DFT results

## HfAgIn2 (space group P4/mmm)
DFT (r2SCAN) results
formation energy: -0.13 eV per atom

## Zr4InGa (space group P4/mcc)
DFT (r2SCAN) results
formation energy: -0.38 eV per atom

## ScCo2CP (space group Cmcm)
DFT (r2SCAN) results
formation energy: -0.64 eV per atom

## CsAuS (space group Cmcm)
r2SCAN+rVV10 results
formation energy: -0.89 eV per atom

## intermetallic SrAg₉Sn₂ (space group No. 166)
DFT (r2SCAN) results
formation energy: -0.05 eV per atom

## CsCaAs (cesium calcium arsenide) (space group No. 129)
r2SCAN+rVV10 results
formation energy: -1.08 eV per atom

## CsGeON (space group Pca21)
DFT (r2SCAN) results
formation energy: -1.09 eV per atom

## intermetallic Ba₇CuAu₄ (space group No. 8)
DFT (r2SCAN) results
formation energy: -0.51 eV per atom

## K₅NpF₉ (potassium neptunium fluoride) (space group No. 36)
r2SCAN+U results
formation energy: -3.37 eV per atom

## intermetallic Ca₂Ni₅Ga₄ (space group No. 69)
DFT (r2SCAN) results
formation energy: -0.43 eV per atom

## Ti2Nb5Mo4 (space group C2/m)
DFT (r2SCAN) results
formation energy: -0.07 eV per atom

## CaPb₄Te₅ (calcium lead telluride) (space group No. 139)
r2SCAN+rVV10 results
formation energy: -0.77 eV per atom

## intermetallic Y₅Ru₃ (space group No. 12)
DFT (r2SCAN) results
formation energy: -0.29 eV per atom

## Zr₅Si₃ (zirconium silicide) (space group No. 140)
DFT (r2SCAN) results
formation energy: -0.82 eV per atom
lab value: Zr5Si3 (P63/mcm): formation enthalpy = -613 kJ/mol

## K3Ge2I7 (space group I4/mmm)
r2SCAN+rVV10 results
formation energy: -0.94 eV per atom

## La6Ir3As (space group P21/m)
DFT (r2SCAN) results
formation energy: -0.92 eV per atom

## La₈PtP₃Te₄ (space group No. 166)
r2SCAN+rVV10 results
formation energy: -1.79 eV per atom

## Y2ReO5 (space group I4/m)
DFT (r2SCAN) results
formation energy: -3.07 eV per atom

## intermetallic TiNiZn₂ (space group No. 139)
DFT (r2SCAN) results
formation energy: -0.30 eV per atom

## Cu₃Co₃Te₈ (copper cobalt telluride) (space group No. 166)
DFT (r2SCAN) results
formation energy: -0.12 eV per atom

## intermetallic Ta₆NiRh₅ (space group No. 71)
DFT (r2SCAN) results
formation energy: -0.44 eV per atom

## SrMnFeP2 (space group I-4m2)
DFT (r2SCAN) results
formation energy: -0.84 eV per atom

## Nd4N2Te3 (space group Pnma)
r2SCAN+rVV10 results
formation energy: -1.78 eV per atom

## Sr₁₂As₅N₂ (space group No. 12)
r2SCAN+rVV10 results
formation energy: -1.07 eV per atom

## Ag₂Co₂GeO₆ (space group No. 12)
r2SCAN+U results
formation energy: -1.13 eV per atom

## intermetallic Zr₆IrZn (space group No. 148)
DFT (r2SCAN) results
formation energy: -0.29 eV per atom

## orthorhombic NH₄H₂PO₄
r2SCAN+rVV10 results
formation energy: -1.28 eV per atom
lab value: NH4H2PO4 (I-42d): formation enthalpy = -1445.1 kJ/mol (single crystal, 298.15 K, relative to white phosphorus)

## intermetallic NbMnNi (space group No. 38)
DFT (r2SCAN) results
formation energy: -0.14 eV per atom

## Mg2Co3Ni (space group R-3m)
DFT (r2SCAN) results
formation energy: -0.01 eV per atom

## Sr₃Mg₂Cu₂As₄ (strontium magnesium copper arsenide) (space group No. 164)
DFT (r2SCAN) results
formation energy: -1.03 eV per atom

## Li4CuOsO6 (space group C2)
r2SCAN+U results
formation energy: -1.70 eV per atom

## intermetallic Co₆Pt₁₂Cu (space group No. 148)
DFT (r2SCAN) results
formation energy: -0.10 eV per atom